Calculated properties

Within r2SCAN, a neutral vacant Br site (site 1 of 2) in Na<sub>2</sub>YTlBr<sub>6</sub> (space group R3, no. 146) (40-atom host supercell) is found to have an average outward movement of the atoms coordinating the defect site of -0.216 angstrom and a maximum host-atom displacement of 1.100 angstrom.
Within PET-OMat-S (machine-learned potential), Pd replacing Zn in pyrite-type zinc dioxide (1 out of 16) is found to have a substitution energy E<sub>sub</sub> of 2.47 eV.
CsZnInP<sub>2</sub> (010) (space group C2/m, no. 12) (4.2 Å slab) was studied in LDA, where its computed E<sub>g</sub> equals 1.28 eV.
Within r2SCAN, BaThSb<sub>2</sub> (space group R-3m, no. 166) is found to have a lattice constant a of 4.693 angstrom, a lattice constant c of 23.96 angstrom, a density of 6.682 g/cc, an avg. NN distance r<sub>NN</sub> of 3.294 angstrom and a minimum interatomic distance of 3.216 angstrom.